First-principles data

According to BLYP, LiGeBiSe₃ (P3m1) (P3m1 configuration, 50% heteroatomic pairs) has an energy relative to the P3m1 ordering with 33% unlike pairs of -5.959 meV atom⁻¹.

According to DFT-PBEsol, InAlBAs3 (Pm) (Pm order with 67% unlike pairs) has an energy relative to the P3m1 ordering with 33% unlike pairs of -31.97 meV atom⁻¹.